Simulation summary

crystal	system	theory	remark	result
one Cu atom filling a monovacancy 4.2 Å beneath the Ru(0001) surface	-	r²SCAN+rVV10 on rescaled rev-vdW-DF2 geometries	the same calculation in rev-vdW-DF2 missed its lab check on pure metals	substitution energy (Cu taken from solid Cu, Ru returned to solid Ru) 0.83 eV
single H_Si defect 3.1 Å beneath the Si-terminated (111) surface of C54-TiSi2	axes a < b < c, H sits at the side of the vacancy, whose formation is included	r²SCAN+rVV10 on rescaled rev-vdW-DF2 geometries	the same calculation in rev-vdW-DF2 missed its lab check on pure metals; the clean surface is partly reconstructed	substitution energy (H taken from gaseous ½ H2, Si returned to solid Si) 1.40 eV; segregation energy (from the like site 4.4 Å deep, negative if this site is favored) -0.48 eV
one W atom filling a monovacancy 2.1 Å beneath the Mo(110) surface	-	rev-vdW-DF2	this method missed its lab check on pure metals	substitution energy (W taken from solid W, Mo returned to solid Mo) 0.01 eV; segregation energy (from the like site 4.4 Å deep, negative if this site is favored) 0.01 eV
Pd(111) with one top-layer Pd atom replaced by Hf	-	BEEF-vdW on rescaled rev-vdW-DF2 geometries	the same calculation in rev-vdW-DF2 missed its lab check on pure metals	substitution energy (Hf taken from solid Hf, Pd returned to solid Pd) -3.36 eV; segregation energy (from the like site 4.5 Å deep, negative if this site is favored) 0.72 eV
Al3Ta(110) slab with one Hf atom substituted at the Ta site 4.0 Å below its Al-terminated surface	-	rev-vdW-DF2	this method missed its lab check on pure metals	substitution energy (Hf taken from solid Hf, Ta returned to solid Ta) -0.19 eV
IrSi(011) slab with one P atom substituted at the Ir site 3.5 Å below its Si-terminated surface	shortest axis b, longest axis c	r²SCAN+rVV10 on rescaled rev-vdW-DF2 geometries	the same calculation in rev-vdW-DF2 missed its lab check on pure metals; a whole plane shifted sideways, so it may depend on the slab's size	substitution energy (P taken from gaseous PH3 minus 3/2 H2, Ir returned to solid Ir) 1.95 eV
F-substituted IrAl(110) (one Al replaced in the terminating Al/Ir plane)	F displaced from the lattice site after relaxation	BEEF-vdW on rescaled rev-vdW-DF2 geometries	the same calculation in rev-vdW-DF2 missed its lab check on pure metals	substitution energy (F taken from gaseous HF minus ½ H2, Al returned to solid Al) 2.19 eV; segregation energy (from the like site 4.4 Å deep, negative if this site is favored) -3.49 eV
C in place of one Ir atom 2.2 Å below the stepped Ir(211) surface	C relaxes off the site	rev-vdW-DF2	this method missed its lab check on pure metals	substitution energy (C taken from gaseous CH4 minus 2 H2, Ir returned to solid Ir) 2.10 eV; segregation energy (from the like site 4.6 Å deep, negative if this site is favored) -2.20 eV
I in place of one Rh atom 0.7 Å below the stepped Rh(211) surface	I relaxes off the site	RPBE on rescaled rev-vdW-DF2 geometries	the same calculation in rev-vdW-DF2 missed its lab check on pure metals; metastable, as the impurity lies lower away from the site	substitution energy (I taken from gaseous HI minus ½ H2, Rh returned to solid Rh) -0.66 eV; segregation energy (from the like site 4.5 Å deep, negative if this site is favored) -3.58 eV
one B-for-Si substitution 1.9 Å deep in NbSi2(10-12) with Si termination	-	BEEF-vdW on rescaled rev-vdW-DF2 geometries	the same calculation in rev-vdW-DF2 missed its lab check on pure metals	substitution energy (B taken from gaseous BH3 minus 3/2 H2, Si returned to solid Si) 0.51 eV; segregation energy (from the like site 4.1 Å deep, negative if this site is favored) -0.28 eV
one Br-for-Si substitution 3.1 Å deep in PtSi(011) with Si termination	shortest axis b, longest axis c	RPBE on rescaled rev-vdW-DF2 geometries	the same calculation in rev-vdW-DF2 missed its lab check on pure metals	substitution energy (Br taken from gaseous HBr minus ½ H2, Si returned to solid Si) 3.84 eV; segregation energy (from the like site 5.1 Å deep, negative if this site is favored) 0.19 eV
Ru in place of one Si atom 2.1 Å below the Ru/Si-terminated CsCl-type RuSi(110) surface	-	BEEF-vdW on rescaled rev-vdW-DF2 geometries	the same calculation in rev-vdW-DF2 missed its lab check on pure metals	substitution energy (Ru taken from solid Ru, Si returned to solid Si) 2.51 eV; segregation energy (from the like site 4.2 Å deep, negative if this site is favored) -0.32 eV